First-principles data

At the r2SCAN meta-GGA level, Ti on one Ru site paired with F displaced from the center of a second, vacant Ru site in ruthenium (space group P6₃/mmc, #194) (separated by 1.98 Å, their lattice sites by 2.65 Å, 2 host atoms adjacent to both, 2 Ru around F, 96-site supercell) shows a V_rel(pair) − ΣV_rel(isolated defects) of 0.0 Å³, a largest displacement among the host lattice atoms of 0.08 angstrom, a QTAIM atomic charge q(Ti) of 1.49 e, a shortest titanium-ruthenium distance of 2.64 angstrom, a Ti off-site displacement of 0.07 angstrom and a QTAIM atomic charge q(F) of -0.71 e.